[r²SCAN+DMFT at 600 K with a fixed double counting] TaV₃Ru₄ [Im3̄m], double counting: fixed, bands: r2scan, kelvin: 600: smaller of the magnetic-ion shares of the valence and conduction band edge states in DMFT, taken as 0 when no gap exists or a wide band sets it = 0.00 %
[DFT-r2SCAN] ScInN₂ [P3̄m1]: D_calc = 6.50 g cm⁻³, decomposition energy ΔE_d (compound minus competing phases) = 97 meV atom⁻¹, cohesive energy = 5.04 eV/atom
[DFT-r2SCAN] Ba2MoSnAs4 [Pnma]: calculated E_g^dir = 1.00 eV
[r²SCAN+rVV10] WSb2Se5 [P21/c]: formation energy from the elements = -0.36 eV/atom